Calculated properties

Task: estimate the PET-MAD-S 1.6 (machine-learned potential) result for YHfC2 (R-3m) (on the lattice of YNbC2).
Answer: lowest q = 0 optical phonon frequency ν_opt (minus sign if imaginary) 153.9 1/cm

Q: What does DFT (PBEsol) give for Si₂CGe (Pm, No. 6)?
A: The lattice parameter along the a axis is 6.213 angstrom, the unit cell dimension b is 3.403 angstrom, the c is 8.438 angstrom, the density is 3.931 g/cm³, the average nearest-neighbor distance is 2.027 angstrom and the angle between the a and c axes of the conventional cell is 90.11 °.

Q: What does PBE+D3(BJ) give for In4B4As3Sb5 (Pmm2) (remark: doubtful: it includes the strain energy of another functional's geometry)?
A: The enthalpy of formation is 0.35 eV per atom.

Task: estimate the MACE-MPA-0 (machine-learned potential) result for CeYIr₆B₄ (P6/mmm, No. 191).
Answer: atomic volume 13.6 Å³/atom